DFT results

crystal; space group; case; method; result
Mg4CdZnS6; P2/m; at 8 GPa; r2SCAN; hole mass (harmonic mean over directions) 0.728 m_e
MnHg3Se4; P-43m; opposite spins on successive (001) layers; PBEsol; volume 28 Å³/atom
TiPt2Si6; P-3m1; -; PBEsol+DMFT; "largest lasting moment of a d shell in the paramagnet 0.165 μB; largest instantaneous moment of a d shell 1.665 μB; mass enhancement of the quasiparticles 1.083"
In5N2Sb3; Imm2; at 2 GPa; r2SCAN; "longest distance from In to its first shell of neighbours 3.377 Å; change in volume -3.087 %"